SeZr3 (P4_2/n), (100) face, Zr termination above Se | r²SCAN | outward relaxation of surface Zr atoms relative to the slab center -0.16 Å
BaF6Ni (R-3m), (10-10) face, F (out of 3 F) termination above 2 F (out of 3 F) and BaNi | r2SCAN+U | outward relaxation of surface F atoms relative to the slab center -0.04 Å
FeSi2 (P4/mmm), (001) face, Si termination above Fe | r²SCAN | outward relaxation of surface Si atoms relative to the slab center 0.15 Å
BF4Tl (Pnma), (101) face, Tl termination above 2 F | r²SCAN | outward relaxation of surface Tl atoms relative to the slab center -0.36 Å
Cu2Hf3Se8Tl2 (C2/m), (20-1) face, Tl termination above Se | r2SCAN+rVV10 | outward relaxation of surface Tl atoms relative to the slab center -0.39 Å
B2V3 (P4/mbm), (100) face, V termination above B | r²SCAN | outward relaxation of surface V atoms relative to the slab center -0.14 Å
AsBiOSr4 (I4mm), (110) face, half a layer of Sr termination above Sr2BiAsO | r2SCAN+rVV10 | outward relaxation of surface Sr atoms relative to the slab center -0.27 Å
NdCoSi3 (I4mm), (100) surface, ending in NdCoSi3 over NdCoSi3 | r²SCAN | outward relaxation of surface Nd atoms relative to the slab center -0.08 Å | outward relaxation of surface Co atoms relative to the slab center -0.13 Å
tetragonal WO3 (P4/ncc), (100) surface, ending in half a plane of WO over O | r²SCAN | outward relaxation of surface W atoms relative to the slab center -0.90 Å | outward relaxation of surface O atoms relative to the slab center 0.78 Å
spinel Ga2O4Zn (Fd-3m), (100) face, half a layer of Zn termination above 2 O | r²SCAN | outward relaxation of surface Zn atoms relative to the slab center -0.62 Å
Ga3Ti2Zn (Cmmm), (010) face, Ga termination above Ti | r²SCAN | outward relaxation of surface Ga atoms relative to the slab center 0.05 Å
Zn2Ge3O8 (P4332), (210) surface, ending in O over half a plane of Zn and Ge2O3 | r²SCAN | outward relaxation of surface O atoms relative to the slab center 0.01 Å